Simulation summary

crystal, space group, theory, DOS within ~0.2 eV of E_F [states/eV per atom]
GeSi4C, Imm2, r2SCAN, 0.024